HfTiNbC3 [Imm2] by r²SCAN → theoretical band gap 0.00 eV
TlCoO2(OH)2 [Pc] by HSE06 → theoretical band gap 2.69 eV
ordered Hg0.25Zn0.75O [Pmn21] by HSE06 → theoretical band gap 1.27 eV
G-phase Ta6Ni16Ge7 by r²SCAN → theoretical band gap 0.00 eV
KV2Mo2O8(AsO4) [P212121] by HSE06 → theoretical band gap 2.57 eV
BiHf16Ti5O44 [P1] by r²SCAN → theoretical band gap 1.43 eV
K3AgMg4(AsO4)2(PO4)2·4H2O [P1] by HSE06 → theoretical band gap 4.94 eV
Ti3NbC2N2 [R-3m] by r²SCAN → theoretical band gap 0.00 eV
CuSc7O12 [R-3] by r²SCAN → theoretical band gap 1.40 eV
Hg2SiO4 [Fddd] by r²SCAN → theoretical band gap 1.92 eV
KSbO3-type KBiO3 by HSE06 → theoretical band gap 2.16 eV [experiment: KBiO3 (phase not stated): band gap 2.04 eV]
Sr5GdYAl(BO3)6 [P1] by r²SCAN → theoretical band gap 0.70 eV
MnCo2 [P-3m1] by r²SCAN → theoretical band gap 0.00 eV
IrSbP [P21/c] by HSE06 → theoretical band gap 1.47 eV
Cu16B16PoSe16S15 [P1] by r²SCANh → theoretical band gap 2.16 eV
Ag8In8SbTe7S7At [P1] by HSEsol → theoretical band gap 0.84 eV